## PbAl2S4 (I422, #97)
HISS results
lowest zone-centre optic mode frequency (negative when imaginary): -33.33 cm^-1